Simulation summary

r2SCAN gives RuGe4 (I4/mcm, tetragonal) a formation energy from the elements of 0.06 eV per atom.
HSE06 predicts that NbNdO4 (C2/c, monoclinic) has a formation energy from the elements of -3.24 eV per atom.
r2SCAN+rVV10 predicts that SO2F2 (P41212, tetragonal) has a formation energy from the elements of -1.67 eV per atom.
r2SCAN gives Ag2CdGeTe2S2 (C2) a formation energy from the elements of -0.31 eV per atom.